DFT results

polar orthorhombic (Pca2_1) Hf<sub>0.5</sub>Zr<sub>0.5</sub>O<sub>2</sub>, Gd on 6.25% of cation sites, Si on 3.12% of cation sites, compensating O vacancies on 1.56% of O sites, relaxed lattice parameters and positions (zero stress), one Zr<sub>15</sub>Hf<sub>14</sub>Gd<sub>2</sub>SiO<sub>63</sub> SQS, no configurational averaging by GGA-PBEsol (remark: not checked against measurements) => mean electronic dielectric constant 5.21
vacancy-compensated Ho-doped ZrO<sub>2</sub> (monoclinic, P21/c) with 18.8% Ho on cation sites and 4.69% vacancies on O sites, relaxed lattice parameters and positions (zero stress), one Zr<sub>26</sub>Ho<sub>6</sub>O<sub>61</sub> SQS, no configurational averaging by r²SCAN (remark: not checked against measurements) => mean electronic dielectric constant 4.61